## orthorhombic CaPt₂Si₄ (space group Pnma)
r2SCAN meta-GGA results
formation energy: -0.62 eV/atom

## monoclinic Cs₂Cu₂AuBr₆ (space group C2/m)
r2SCAN+rVV10 results
formation energy: -0.93 eV/atom

## orthorhombic CuSi (space group Pnma)
r2SCAN meta-GGA results
formation energy: 0.08 eV/atom

## LaCoSn2Bi (space group P4/mmm)
r2SCAN+rVV10 results
formation energy: -0.41 eV/atom